Computed values

compound	symmetry	functional	heat of formation [eV atom⁻¹]
PdNiSi<sub>4</sub>	R-3m	PET-OMat-S (machine-learned potential)	-0.26
HfTa<sub>2</sub>C<sub>3</sub>	P-3m1	AM05	-0.80
In<sub>2</sub>GaAsSb<sub>2</sub>	I-4m2	PET-OMat-S (machine-learned potential)	-0.15
TiZn<sub>3</sub>	Fm-3m	DFT-PBEsol	-0.11
ordered Cd<sub>0.5</sub>Mg<sub>0.5</sub>S	P3m1	WC	-1.04
Ta<sub>2</sub>W<sub>3</sub>	R-3m	DFT-PBEsol	-0.12
ordered Zr<sub>0.75</sub>Ti<sub>0.25</sub>N	Pm-3m	DFT-PBE	-1.70
ZrTaCu<sub>2</sub>	P-6m2	DFT-PBEsol	0.24